DFT results

2×1-reconstructed clean Si(001) surface at +1.5% biaxial in-plane strain, reaction Si2H6(g) → Si2H5* + H* (dissociative adsorption) at the two atoms of one dimer (bare Si and bare Si), lateral cell area of 2.44 nm²
functional: transition-state theory on rev-vdW-DF2//r²SCAN+rVV10
remark: r2SCAN+rVV10 missed its lab check on barriers
log k (base 10, s⁻¹) referenced to the adsorbed state, T = 800 °C: 10.6
log k (base 10, s⁻¹) referenced to the adsorbed state, T = 1000 °C: 10.8